AlNbRu₄Ti₂ (R3̄m, rhombohedral) by PET-OMat-S (machine-learned potential) -> elastic constant C44 119.5 GPa
Bi₂CaPd₄Zr (R3̄m, rhombohedral), under biaxial strain of +1.5% in the (0001) plane by LAK -> density of states within about 0.2 eV of the Fermi level 0.203 states/eV per atom